{"compound": "(101) surface of α-cristobalite SiO2 with 4.9 Q³ silanols/nm²", "system": "band of the rock of CH3 bonded to Si (the highest in wavenumber of 3 such; 3 modes per cell) at the reacting site before the step O-SiMe3* + ZrCp(NMe2)3 → O-Zr(C5H5)(NMe2)2* + SiMe3(NMe2) (earlier: SiMe3(NMe2) binds at O-H and loses NMe2 as HNMe2), A_cell = 1.6 nm²", "method": "PBEsol", "remark": "not checked against measurements", "infrared intensity per cell for polarization perpendicular to the surface [km/mol]": 50}